Simulation summary

The Cl-Mo pair (Cl(Se)–Mo(W)) in 2H-tungsten(IV) selenide (2H polytype, at the measured lattice, charge +1, atom: Cl with 1 Mo at 2.47 Å and 2 W at 2.47 Å, part of the defect) was studied in PBEsol ΔSCF on r²SCAN geometries (remark: such values missed their lab check, which had only other elements), where its Cl 2p core-level shift with respect to Cl_Se in the +1 charge state equals -0.11 eV.
Within PBEsol ΔSCF on r²SCAN geometries, the Cl-vacancy pair (Cl(S)–Vac(Mo)) in 2H-moly disulfide (P63/mmc) (2H polytype, at the measured lattice, charge -3, atom: Cl with 2 Mo at 2.45 to 2.46 Å and 5 S at 3.08 to 3.17 Å, part of the defect) (remark: such values missed their lab check, which had only other elements) is found to have a Cl 2p core-level shift with respect to Cl_S in the +1 charge state of -2.81 eV.